At the ωB97X-D3(BJ) level, the vapor-phase ligand metathesis of TiH3Br with AlH3 giving TiH4 and AlH2Br shows a Ti-Br distance (reacting bond in the first reactant) of 2.31 Å, a Ti-Br Mayer bond order (reacting bond in the first reactant) of 1.13, a Hirshfeld charge on the Ti in the first reactant of 0.49 e, a Al-H distance (reacting bond in the second reactant) of 1.59 Å, a Al-H Mayer bond order (reacting bond in the second reactant) of 0.95 and a Hirshfeld charge on the Al in the second reactant of 0.49 e.